Computed values

a single gas-phase pair of neutral S and Tl atoms (state: lowest found, ratio: interaction energy / unscreened nuclear repulsion energy) was studied in scalar-relativistic r2SCAN (remark: not checked against measurements), where its ratio of the interatomic potential to the unscreened nuclear Coulomb repulsion at 0.3 Å equals 0.123, its ratio of the interatomic potential to the unscreened nuclear Coulomb repulsion at 0.35 Å equals 0.0965, its ratio of the interatomic potential to the unscreened nuclear Coulomb repulsion at 0.4 Å equals 0.0768, its ratio of the interatomic potential to the unscreened nuclear Coulomb repulsion at 0.45 Å equals 0.0615, its ratio of the interatomic potential to the unscreened nuclear Coulomb repulsion at 0.5 Å equals 0.0497 and its ratio of the interatomic potential to the unscreened nuclear Coulomb repulsion at 0.6 Å equals 0.0338.